We ran PET-OMat-S (machine-learned potential) on CrIr5 [Amm2] and found that its bulk modulus B0 is 331 GPa.